First-principles data

1. Mg2VSbO6 [R3]: r2SCAN+U (remark: without scattering by spins) κL along a at 300 K (BTE, r2SCAN+U) 12.89 W/(m·K), κ_lat,b (300 K, BTE, r²SCAN+U) 12.89 W/(m·K), κph ∥ c (300 K, BTE, r2SCAN with Hubbard U) 13.19 W/(m·K), largest principal value of the r2SCAN+U BTE lattice thermal conductivity tensor at 300 K 13.19 W/(m·K), directionally averaged isotopically pure lattice thermal conductivity κ_lat at 300 K from the Boltzmann transport equation with r²SCAN+U 13.10 W/(m·K)
2. Cs2TlCaBr6 [Fm-3m]: r2SCAN+rVV10 net magnetic moment μ 0.00 μB/atom
3. chalcopyrite zinc silicon diarsenide [I-42d]: DD-r2SCANH with spin-orbit coupling calculated band-gap energy 1.75 eV; vs experiment: band gap = 1.7 eV (chalcopyrite, 300 K, direct)
4. Co7Ni2 [Cmcm]: DFT-r2SCAN calculated band-gap energy 0.00 eV
5. Ca2LaGa4 (001) surface [Immm]: DFT-r2SCAN work function φ 2.73 eV
6. copper(I) tetracyanoborate [P-43m]: time-dependent r2SCAN position of the main maximum of −Im(1/ε) in TD-DFT 19.9 eV
7. beta-Ti3Au: DFT-r2SCAN metric chroma (C*) 12, L* 84, a* (CIE 1976 L*a*b*) 1, b* 12, smallest principal plasma frequency ħω_p 2.51 eV, ratio of the second-largest to the largest principal plasma energy 1
8. Ca4Ru6O19 [I23], no spin: DFT-r2SCAN volume per atom 12.6 A^3/atom